Simulation summary

formula  symmetry  functional  heat of formation [eV/atom]
InAl₇N₈  Cm, No. 8  PBEsol  -1.30